DFT results

BaCu$_{2}$Sn in R$\bar{3}$m was studied in r2SCAN, where its interband imaginary permittivity ε″ at 0.5 eV equals 28, its interband imaginary permittivity ε″ at 0.75 eV equals 19, its interband imaginary permittivity ε″ at 1 eV equals 17, its interband imaginary permittivity ε″ at 1.25 eV equals 17, its interband imaginary permittivity ε″ at 1.5 eV equals 13 and its interband imaginary permittivity ε″ at 2 eV equals 14.

Zr$_{4}$Ni in P$\bar{1}$ was studied in r2SCAN, where its interband imaginary permittivity ε″ at 3 eV equals 16 and its interband imaginary permittivity ε″ at 5 eV equals 8.1.

Within r2SCAN, LaNi$_{3}$ZnAl in P2/m is found to have an interband imaginary permittivity ε″ at 3 eV of 9.0 and an interband imaginary permittivity ε″ at 5 eV of 7.9.

Within r2SCAN+rVV10, C$_{20}$H$_{20}$AsF$_{6}$O$_{4}$S$_{12}$ in P$\bar{1}$ is found to have an interband imaginary permittivity ε″ at 0.5 eV of 0.03, an interband imaginary permittivity ε″ at 0.75 eV of 0.00, an interband imaginary permittivity ε″ at 1 eV of 0.00, an interband imaginary permittivity ε″ at 1.25 eV of 0.05, an interband imaginary permittivity ε″ at 1.5 eV of 0.71 and an interband imaginary permittivity ε″ at 2 eV of 0.11.

ScZr$_{2}$Ag in Cm was studied in r2SCAN, where its interband imaginary permittivity ε″ at 3 eV equals 13 and its interband imaginary permittivity ε″ at 5 eV equals 5.4.

Fe2CrGe in F-43m was studied in r2SCAN, where its interband imaginary permittivity ε″ at 0.5 eV equals 23, its interband imaginary permittivity ε″ at 0.75 eV equals 23, its interband imaginary permittivity ε″ at 1 eV equals 26, its interband imaginary permittivity ε″ at 1.25 eV equals 32, its interband imaginary permittivity ε″ at 1.5 eV equals 34 and its interband imaginary permittivity ε″ at 2 eV equals 22.

LiDyGe in P$\bar{6}$2m was studied in r2SCAN, where its interband imaginary permittivity ε″ at 3 eV equals 15 and its interband imaginary permittivity ε″ at 5 eV equals 6.2.

Zr6Pd5Au in C2/m was studied in r2SCAN, where its interband imaginary permittivity ε″ at 3 eV equals 8.1 and its interband imaginary permittivity ε″ at 5 eV equals 10.

Sr$_{2}$YRh$_{4}$Sb$_{3}$ in P$\bar{4}$m2 was studied in r2SCAN, where its interband imaginary permittivity ε″ at 3 eV equals 12 and its interband imaginary permittivity ε″ at 5 eV equals 6.5.

LaRhAs in P63/mmc was studied in r2SCAN, where its interband imaginary permittivity ε″ at 3 eV equals 12 and its interband imaginary permittivity ε″ at 5 eV equals 7.9.

Within r2SCAN, GaSiP$_{3}$ in Pnma is found to have an interband imaginary permittivity ε″ at 3 eV of 17 and an interband imaginary permittivity ε″ at 5 eV of 16.

Within r2SCAN, Ca2RuPt3Si4 in P-4m2 is found to have an interband imaginary permittivity ε″ at 0.5 eV of 32, an interband imaginary permittivity ε″ at 0.75 eV of 41, an interband imaginary permittivity ε″ at 1 eV of 33, an interband imaginary permittivity ε″ at 1.25 eV of 28, an interband imaginary permittivity ε″ at 1.5 eV of 26 and an interband imaginary permittivity ε″ at 2 eV of 20.

Within r2SCAN, TiFeNiGa in F$\bar{4}$3m is found to have an interband imaginary permittivity ε″ at 0.5 eV of 61, an interband imaginary permittivity ε″ at 0.75 eV of 41, an interband imaginary permittivity ε″ at 1 eV of 31, an interband imaginary permittivity ε″ at 1.25 eV of 21, an interband imaginary permittivity ε″ at 1.5 eV of 21 and an interband imaginary permittivity ε″ at 2 eV of 19.

Within r2SCAN, In$_{3}$SeS$_{3}$ in I$\bar{4}$3m is found to have an interband imaginary permittivity ε″ at 3 eV of 5.1 and an interband imaginary permittivity ε″ at 5 eV of 11.

Within r2SCAN, RhCu$_{2}$Zn$_{6}$ in C2/m is found to have an interband imaginary permittivity ε″ at 3 eV of 12 and an interband imaginary permittivity ε″ at 5 eV of 6.3.

Within r2SCAN+rVV10, Ba2LaAl2As4 in C2/m is found to have an interband imaginary permittivity ε″ at 3 eV of 9.2 and an interband imaginary permittivity ε″ at 5 eV of 11.

Within r2SCAN, Y$_{3}$Ru$_{2}$Zn$_{4}$ in C2/m is found to have an interband imaginary permittivity ε″ at 3 eV of 12 and an interband imaginary permittivity ε″ at 5 eV of 5.9.

CaNiCuZn in R3m was studied in r2SCAN, where its interband imaginary permittivity ε″ at 3 eV equals 6.0 and its interband imaginary permittivity ε″ at 5 eV equals 3.3.

Within r2SCAN, MgPd$_{6}$Cu$_{2}$ in P$\bar{3}$m1 is found to have an interband imaginary permittivity ε″ at 3 eV of 10 and an interband imaginary permittivity ε″ at 5 eV of 6.1.

ScMgTi$_{2}$N in P4/mmm was studied in r2SCAN, where its interband imaginary permittivity ε″ at 3 eV equals 13 and its interband imaginary permittivity ε″ at 5 eV equals 6.4.

La$_{6}$CoNiAg$_{2}$ in R$\bar{3}$ was studied in r2SCAN, where its interband imaginary permittivity ε″ at 0.5 eV equals 105, its interband imaginary permittivity ε″ at 0.75 eV equals 54, its interband imaginary permittivity ε″ at 1 eV equals 31, its interband imaginary permittivity ε″ at 1.25 eV equals 28, its interband imaginary permittivity ε″ at 1.5 eV equals 23 and its interband imaginary permittivity ε″ at 2 eV equals 14.

Na$_{2}$MgPdH$_{6}$ in P4/mmm was studied in r2SCAN, where its interband imaginary permittivity ε″ at 0.5 eV equals 7.4, its interband imaginary permittivity ε″ at 0.75 eV equals 3.1, its interband imaginary permittivity ε″ at 1 eV equals 3.6, its interband imaginary permittivity ε″ at 1.25 eV equals 3.7, its interband imaginary permittivity ε″ at 1.5 eV equals 1.7 and its interband imaginary permittivity ε″ at 2 eV equals 0.67.

Within r2SCAN, Hf$_{3}$AlN in Cmcm is found to have an interband imaginary permittivity ε″ at 0.5 eV of 30, an interband imaginary permittivity ε″ at 0.75 eV of 27, an interband imaginary permittivity ε″ at 1 eV of 19, an interband imaginary permittivity ε″ at 1.25 eV of 14, an interband imaginary permittivity ε″ at 1.5 eV of 15 and an interband imaginary permittivity ε″ at 2 eV of 18.

ScPd$_{5}$Ge in P4/mmm was studied in r2SCAN, where its interband imaginary permittivity ε″ at 0.5 eV equals 1.4, its interband imaginary permittivity ε″ at 0.75 eV equals 8.2, its interband imaginary permittivity ε″ at 1 eV equals 22, its interband imaginary permittivity ε″ at 1.25 eV equals 25, its interband imaginary permittivity ε″ at 1.5 eV equals 27 and its interband imaginary permittivity ε″ at 2 eV equals 31.